DFT results

RhIn2 in I4/mcm
functional: DFT-PBEsol
electronic DOS in a window of about ±0.4 eV centered on the Fermi energy: 0.483 states/eV per atom

NbRh in Pmma, Cr substituting for Nb (site 1 of 2), 1 in 12
functional: hybrid DFT (HSE06)
electronic DOS in a window of about ±0.4 eV centered on the Fermi energy: 0.659 states/eV per atom
spin polarization near the Fermi level: -1.49 %
total magnetic moment per cell: 3.185 μB
maximum spin magnetic moment on a single atom: 3.561 μB

Pd2AgSe4 in Fd-3m, neutral Ag_Pd, 56 atoms per supercell
functional: optB86b-vdW
electronic DOS in a window of about ±0.4 eV centered on the Fermi energy: 0.512 states/eV per atom

TiTaMo2 in P4/mmm
functional: r2SCAN+SOC
electronic DOS in a window of about ±0.4 eV centered on the Fermi energy: 1.177 states/eV per atom

Hf2RuAl3 in R-3m, neutral Al_Hf, 24 atoms per supercell
functional: DFT (r2SCAN)
electronic DOS in a window of about ±0.4 eV centered on the Fermi energy: 0.660 states/eV per atom

Bi3AsSe2 in C2/c
functional: HISS
electronic DOS in a window of about ±0.4 eV centered on the Fermi energy: 0.451 states/eV per atom

ordered Si0.5Ge0.3125Sn0.1875 in P1, neutral Va_Ge (site 2 of 5), 32 atoms per supercell
functional: DFT (LDA)
electronic DOS in a window of about ±0.4 eV centered on the Fermi energy: 0.191 states/eV per atom

Ir3Rh3Pt2Al8 in Fmm2
functional: hybrid DFT (HSE06)
electronic DOS in a window of about ±0.4 eV centered on the Fermi energy: 0.199 states/eV per atom
formation energy referenced to the Pmmm phases of Rh3PtAl4 and Ir3PtAl4: 1.015 meV per atom

MgIr3 in I4/mmm, neutral Mg vacancy, 32-atom cell
functional: HSEsol
electronic DOS in a window of about ±0.4 eV centered on the Fermi energy: 0.548 states/eV per atom

TiAgAl2 in P4mm, neutral Va_Al (next to 8 Al and 4 Ti), 32 atoms per supercell
functional: r2SCAN+D3(BJ)-ATM
electronic DOS in a window of about ±0.4 eV centered on the Fermi energy: 0.567 states/eV per atom

Ta2Co in I4/mcm, Sb_Ta, 1/16 substitution
functional: HSEsol
electronic DOS in a window of about ±0.4 eV centered on the Fermi energy: 0.625 states/eV per atom

KMo6S8 in R-3, C_S (3-fold site), 1/16 substitution
functional: SOGGA
electronic DOS in a window of about ±0.4 eV centered on the Fermi energy: 0.570 states/eV per atom